First-principles data

When the fourth intermediate in the aqueous cleavage of the Si-N bond of Si(NH2)2F-NHSiH3 (a cluster model of silicon nitride) by water (6 further explicit waters, in pure water, associative path; at this point: adduct) is calculated with B3LYP-D4/C-PCM, the Si–N distance to the leaving group is 1.973 Å, the silicon–oxygen distance in the new bond is 1.638 Å and the angle θ between the newly formed bond and the bond to the leaving group (LG) is 89 °. We ran B3LYP-D4/C-PCM on the third intermediate in the aqueous cleavage of the Si-N bond of Si(OH)3-N(SiH3)2 (a cluster model of silicon nitride) by HF with H3PO4 (3 further explicit waters, etchant at 1 mol/L, its parts already together, associative path; at this point: adduct) and found that its Si–N distance to the leaving group is 1.983 Å, its silicon–fluorine distance in the new bond is 1.629 Å and its angle θ between the newly formed bond and the bond to the leaving group (LG) is 88 °.